First-principles data

* GaPd2Sr (P6_3/mmc, #194), (10-10)-oriented surface, thickness t = 7.5 Å: HSEsol (remark: doubtful: it includes the strain energy of another functional's geometry) specific surface energy 1.2 J/m^2
* Hf4GeSi (I422), (100) surface, 9.8 Å film: r2SCAN meta-GGA specific surface energy 2.7 J/m^2
* CoFe4 (Fmmm, #69), (010)-oriented surface, thickness t = 7.9 Å: r2SCAN meta-GGA specific surface energy 2.6 J/m^2
* RhFeSrAs2 (I-4m2, #119), (100)-oriented surface, thickness t = 7.9 Å: r2SCAN+rVV10 (remark: doubtful: it includes the strain energy of another functional's geometry) specific surface energy 1.0 J/m^2
* AuIn2 (Fm-3m), (311) surface, 11.8 Å film: r2SCAN meta-GGA specific surface energy 0.8 J/m^2
* PtIr8 (I4/mmm, #139), (100)-oriented surface, thickness t = 8.1 Å: SevenNet-l3i5 (machine-learned potential) specific surface energy 2.4 J/m^2
* CdSr2O3 (P-3m1, #164), (10-10)-oriented surface, thickness t = 15.4 Å: DFT (PBEsol) (remark: doubtful: the cells may differ in a second way, such as a distortion that only some of them made, so their differences needn't come from the stated change) specific surface energy 1.3 J/m^2
* TaYO4 (I4_1md, #109), (110)-oriented surface, thickness t = 12.2 Å: rMS-RPBEl (remark: doubtful: it includes the strain energy of another functional's geometry) specific surface energy 0.6 J/m^2